Within PBEsol+SOC, CoC4N2H4Cl2 in Cmmm, orthorhombic (remark: doubtful: differences from other cells or methods may come from unequal k-meshes, smearings or other settings) is found to have a magnitude of the largest atomic orbital magnetic moment of 0.235 μ_B.
Within PBEsol+SOC, neutral interstitial I (I_i) in RaAlO6I in P312, trigonal (27-atom supercell) is found to have a magnitude of the largest atomic orbital magnetic moment of 0.017 μ_B.
Within HSE06+SOC, a Pd-for-Al substitution (PdAl) in zinc blende aluminium phosphide in F-43m, cubic (1/27 substitution) is found to have a magnitude of the largest atomic orbital magnetic moment of 0.065 μ_B.
NpI3 (neptunium triiodide) in Cmcm, orthorhombic was studied in rVV10+SOC (remark: doubtful: the cells may be in different spin or electronic states, so their differences needn't come from the stated change), where its magnitude of the largest atomic orbital magnetic moment equals 3.017 μ_B.